{"formula": "PtCuY2", "sg": "Fm-3m, #225", "xc": "SCAN", "formation enthalpy [eV atom⁻¹]": -0.92}
{"formula": "Pb4Sn2SeSTe4", "sg": "C2", "xc": "r²SCAN+rVV10", "formation enthalpy [eV atom⁻¹]": -0.46}
{"formula": "NaGeN", "sg": "P63mc", "xc": "WC", "formation enthalpy [eV atom⁻¹]": -0.32}
{"formula": "Ga2Cs2BrCl5", "sg": "P1, #1", "xc": "DFT-PBEsol", "formation enthalpy [eV atom⁻¹]": -1.53}
{"formula": "Ge3C", "sg": "P63mc, #186", "xc": "DFT-HSE06", "formation enthalpy [eV atom⁻¹]": 0.61}
{"formula": "Sr2ThCu2S5", "sg": "C2/m", "xc": "SG4", "formation enthalpy [eV atom⁻¹]": -1.51}
{"formula": "BiPSe2I2", "sg": "Pm, #6", "xc": "rVV10", "formation enthalpy [eV atom⁻¹]": -0.37}
{"formula": "Al4InAu5", "sg": "P4/mmm, #123", "xc": "optB86b-vdW", "remark": "doubtful: it includes the strain energy of another functional's geometry", "formation enthalpy [eV atom⁻¹]": -0.24}
{"formula": "AlIn4P4As", "sg": "Imm2, #44", "xc": "DFT-PBEsol", "formation enthalpy [eV atom⁻¹]": -0.27}
{"formula": "Li2TlGaTe4", "sg": "I-4", "xc": "DFT-PBEsol", "formation enthalpy [eV atom⁻¹]": -0.49}
{"formula": "CsBaSb", "sg": "P4/nmm", "xc": "optB88-vdW", "formation enthalpy [eV atom⁻¹]": -0.97}
{"formula": "Cd2RaAs2", "sg": "P-3m1, #164", "xc": "DFT-PBEsol", "formation enthalpy [eV atom⁻¹]": -0.57}